Calculated properties

SnWS2Se2 (space group P2/m), at 4 GPa by DFT (LDA) → calculated band gap Eg 0.00 eV
Hg2Zn2S3Se (space group P3m1) by DFT (PBEsol) → calculated band gap Eg 0.18 eV
ZnGeO2 (space group P4mm) by PBE0@PBE → calculated band gap Eg 3.06 eV
MgCdAl4O8 (space group F-43m) by PBE0@PBE → calculated band gap Eg 6.03 eV